{"compound": "Rb2SbCl6", "system": "(111) film, about 12 Å thick, with Cs for the outermost Rb", "method": "BLYP", "vacuum work function [eV]": 4.9}
{"compound": "Ta₃GeSi₅", "system": "(001) slab, film thickness ca. 13 Å, {0001} surface in the underlying hexagonal setting, Ga substitution at the outermost Si positions", "method": "DFT (PBEsol)", "vacuum work function [eV]": 4.2}
{"compound": "Ca₃Cu₂O₄Cl₂", "space_group": "I4/mmm", "system": "(101) facet, 11.5 Å thick layer", "method": "DFT (r2SCAN)", "vacuum work function [eV]": 5.2}
{"compound": "LaNiGa2", "space_group": "Cmmm", "system": "(100) surface, 6.4 Å film", "method": "DFT (r2SCAN)", "vacuum work function [eV]": 3.7}
{"compound": "TaC", "system": "(110) slab, thickness ~9 Å, V replacing the outermost Ta atoms", "method": "DFT (r2SCAN)", "vacuum work function [eV]": 4.4}
{"compound": "LiAg₂", "system": "(001) slab, film thickness ca. 14 Å, {0001} surface in the underlying hexagonal setting, Cd substitution at the outermost Ag positions", "method": "DFT (PBE)", "vacuum work function [eV]": 3.8}
{"compound": "GaS", "system": "Pb substitutional on Ga in a sheet, 1 of 18 replaced", "method": "DFT (PBEsol)", "remark": "doubtful", "vacuum work function [eV]": 4.6}
{"compound": "MoGeSi", "space_group": "Cmmm", "system": "(100) facet, 9.3 Å thick layer", "method": "DFT (PBE)", "vacuum work function [eV]": 4.2}
{"compound": "delta-HfN", "system": "(001) facet, 13.5 Å thick layer", "method": "DFT (PBEsol)", "remark": "doubtful", "vacuum work function [eV]": 2.4, "experiment": "HfN (Fm-3m): work function 3.7 eV"}
{"compound": "LiAg₂Ga", "space_group": "Fm3̄m", "system": "(110) facet, 4.5 Å thick layer", "method": "DFT (PBEsol)", "vacuum work function [eV]": 3.9}
{"compound": "AgCuSn", "system": "(001) slab, thickness ~13 Å, Sb replacing the outermost Sn atoms", "method": "DFT (r2SCAN)", "vacuum work function [eV]": 4.8}
{"compound": "pyrite-type CuSe₂", "system": "(001) facet, 9.1 Å thick layer", "method": "DFT (r2SCAN)", "vacuum work function [eV]": 5.2}
{"compound": "NbAs", "space_group": "I4₁md", "system": "(110) facet, 7.3 Å thick layer", "method": "DFT (LDA)", "vacuum work function [eV]": 4.3}
{"compound": "CuNi₂I₆", "space_group": "C2/m", "system": "two-dimensional crystal, 2L", "method": "HSEsol", "remark": "not the ground state; doubtful: this k-mesh is coarse for a metal", "vacuum work function [eV]": 6.0}
{"compound": "Hf₄N₃", "space_group": "I4/mmm", "system": "(100) facet, 6.7 Å thick layer", "method": "DFT (r2SCAN)", "vacuum work function [eV]": 2.7}
{"compound": "Bi₂Te₂Se", "system": "neutral Bi-on-Te antisite defect in a sheet, cell size N_atoms = 35", "method": "revPBE", "remark": "doubtful", "vacuum work function [eV]": 5.2}
{"compound": "PdTe₂", "space_group": "Pa3̄", "system": "(111) facet, 7.6 Å thick layer", "method": "DFT (PBEsol)", "vacuum work function [eV]": 4.8}
{"compound": "CoNi₂", "space_group": "P3̄m1", "system": "(0001) facet, 12.0 Å thick layer", "method": "DFT (PBEsol)", "vacuum work function [eV]": 5.0}
{"compound": "TaV", "space_group": "Cmmm", "system": "(100) facet, 8.0 Å thick layer", "method": "DFT (PBE)", "vacuum work function [eV]": 3.7}
{"compound": "In₂SeS", "system": "Cl substitutional on Se in a sheet, 1 of 9 replaced", "method": "DFT (PBEsol)", "remark": "doubtful", "vacuum work function [eV]": 3.9}
{"compound": "ZrCuSiAs", "space_group": "P4/nmm", "system": "(100) facet, 7.3 Å thick layer", "method": "DFT (r2SCAN)", "vacuum work function [eV]": 4.6}
{"compound": "LuHf₂Zr", "space_group": "P6̄m2", "system": "(112̄0) facet, 9.7 Å thick layer", "method": "DFT (PBE)", "vacuum work function [eV]": 3.1}
{"compound": "CsCl-type TiCo", "system": "(110) facet, 6.3 Å thick layer", "method": "DFT (PBE)", "vacuum work function [eV]": 4.1}
{"compound": "PtTe", "space_group": "R3̄m", "system": "two-dimensional crystal, 3L", "method": "DFT (LDA)", "vacuum work function [eV]": 4.8}
{"compound": "Bi₃SbSe₃Te₃", "system": "As substitutional on Se (next to 3 Bi) in a sheet, 1 of 6 replaced", "method": "DFT (LDA)", "remark": "doubtful", "vacuum work function [eV]": 5.6}
{"compound": "ZrTiSiGe", "space_group": "P2₁/m", "system": "(010) facet, 5.6 Å thick layer", "method": "DFT (PBE)", "vacuum work function [eV]": 3.9}
{"compound": "orthorhombic NiSi", "space_group": "Pnma", "system": "(100) facet, 10.2 Å thick layer", "method": "AM05", "vacuum work function [eV]": 4.6, "experiment": "NiSi (Pnma): work function 4.7 eV"}
{"compound": "TiN", "system": "(110) facet, 5.9 Å thick layer", "method": "vdW-DF", "vacuum work function [eV]": 3.1, "experiment": "TiN (Fm-3m): work function 3.75 eV"}
{"compound": "GaAs", "space_group": "P6₃/mmc", "system": "(112̄0) facet, 3.8 Å thick layer", "method": "DFT (PBE)", "vacuum work function [eV]": 5.4, "experiment": "GaAs (F-43m): work function 4.7 eV"}
{"compound": "Mn₂ZnAl", "space_group": "P4/mmm", "system": "(110) facet, 7.7 Å thick layer", "method": "DFT (PBE)", "vacuum work function [eV]": 4.4}
{"compound": "NbSSe", "space_group": "R3m", "system": "sheet, 4 layers", "method": "vdW-DF-cx", "remark": "doubtful", "vacuum work function [eV]": 5.9}
{"compound": "WMoSi₄", "system": "(100) slab, ~8 Å thick ({001} of the parent tetragonal lattice)", "method": "DFT (PBE)", "vacuum work function [eV]": 4.5}